Compound, Symmetry, Case, Theory, Result
SnSi3, R3m, "(11-20) surface, 4.0 Å film, hydrogen-capped", DFT (PBE), theoretical smallest direct gap 2.044 eV
monoclinic TaSnS4, P2/m, -, PBE+D3(BJ), formation energy per atom -0.79 eV atom⁻¹